* SrZrFe4Ge4 in C2/m, monoclinic: PBEsol crystal density 7.206 g cm⁻³, mean NN distance 2.445 Å, lattice constant a 11.16 Å, b-axis length 4.041 Å, cell length c 7.633 Å, angle β between the conventional lattice vectors a and c 112.0 deg